First-principles data

Mo₂W₅Ta [I4/mmm], neutral Mo on the Ta site, pure-element reservoirs, 32-atom supercell | PET-OMat-S (machine-learned potential) | formation energy: 0.26 eV
Zn₂HgMgTe₄ [P3m1], neutral Zn on the Hg site, pure-element reservoirs, 32-atom supercell | PBEsol | formation energy: -0.58 eV
Ni₂CoRuSi₈ [I4/mmm], neutral Ni on the Si site (site 2 of 2), pure-element reservoirs, 24-atom supercell | HSE06 (remark: doubtful: it includes the strain energy of another functional's geometry) | formation energy: 1.29 eV
GaPd₇Ca₂P₃ [I-4m2], neutral Ca on the Pd site (site 3 of 4), pure-element reservoirs, 26-atom supercell | PBEsol | formation energy: 0.66 eV
AlGa₅N₃Sb₃ [Cm], neutral Al on the Sb site (site 2 of 2), pure-element reservoirs, 36-atom supercell | PBEsol | formation energy: 1.44 eV
YCoBN [P4/nmm], neutral Y vacancy, 32-atom cell, from the pure elements | PET-OMat-S (machine-learned potential) | formation energy: 4.73 eV
PdBi₂ [Pa-3], neutral Bi on the Pd site, Bi-rich limit, 24-atom supercell | HSE06 (remark: doubtful: it includes the strain energy of another functional's geometry) | formation energy: 0.77 eV
LaYTiO5 [P1], neutral Ti-on-La antisite, 32-atom cell, from the pure elements | r2SCAN (remark: doubtful: the cell isn't fully relaxed) | formation energy: 1.37 eV
NiCu5 [Amm2], neutral Cu vacancy (site 1 of 5), 36-atom cell, Ni-rich | HSE06 (remark: doubtful: it includes the strain energy of another functional's geometry) | formation energy: 1.22 eV
AlIn₇ [Fm-3m], neutral vacant In site (next to 12 In), Al-rich limit, 32-atom supercell | MACE-MPA-0 (machine-learned potential) | formation energy: 0.24 eV
RuCuAl3 [I4mm], neutral Ru-on-Cu antisite, 25-atom cell, from the pure elements | r2SCAN | formation energy: -1.76 eV
CuZr₄C₂N [R-3m], neutral N on the C site, pure-element reservoirs, 32-atom supercell | r²SCAN+SOC (remark: doubtful: it includes the strain energy of another functional's geometry) | formation energy: -1.94 eV
RhY₂Si₂ [C2/m], neutral vacant Si site (next to 3 Rh, 1 Si and 5 Y), pure-element reservoirs, 30-atom supercell | HSE06 (remark: doubtful: it includes the strain energy of another functional's geometry) | formation energy: 2.45 eV
La2Pt4Ga3Si [C222], neutral Pt vacancy (site 3 of 3), 30-atom cell, from the pure elements | PBEsol | formation energy: 2.66 eV
Zn₈Sc₃Y [P3m1], neutral vacant Zn site (site 2 of 4), pure-element reservoirs, 36-atom supercell | r2SCAN | formation energy: 1.87 eV
Ga₂CaAs₂O₇ [R32], neutral vacant O site (2-fold site), pure-element reservoirs, 36-atom supercell | PBEsol | formation energy: 3.11 eV
AlGa₂Rh₄Y [R-3m], neutral vacant Rh site (11-fold site), pure-element reservoirs, 32-atom supercell | r2SCAN | formation energy: 1.02 eV
Al₂NiRh [P4/mmm], neutral Rh on the Al site (site 1 of 2), pure-element reservoirs, 24-atom supercell | r2SCAN | formation energy: 1.85 eV
Ti5MoCu2 [I4/mmm], neutral Ti vacancy (next to 2 Cu, 4 Mo and 8 Ti), 32-atom cell, from the pure elements | HSE06 (remark: doubtful: it includes the strain energy of another functional's geometry) | formation energy: 1.23 eV
AgPt₅Si [P4/mmm], neutral H interstitial, pure-element reservoirs, 28-atom supercell | LDA (remark: doubtful: it includes the strain energy of another functional's geometry) | formation energy: -0.51 eV
AuNi₄Y₂As₃ [P-4m2], neutral Y on the Ni site (site 1 of 3), pure-element reservoirs, 30-atom supercell | BEEF-vdW (remark: doubtful: it includes the strain energy of another functional's geometry) | formation energy: 1.78 eV
ZnSn₃Cd₂O₆ [Cm], neutral Zn self-interstitial, pure-element reservoirs, 24-atom supercell | r²SCAN+rVV10 | formation energy: 1.22 eV
In7GaTe3Se5 [P3m1], neutral In vacancy (site 1 of 7), 48-atom cell, from the pure elements | SOGGA11 (remark: doubtful: it includes the strain energy of another functional's geometry) | formation energy: 2.64 eV
NbTiCAs [P-3m1], neutral C on the As site, pure-element reservoirs, 32-atom supercell | PET-OMAD-S (machine-learned potential) | formation energy: 2.39 eV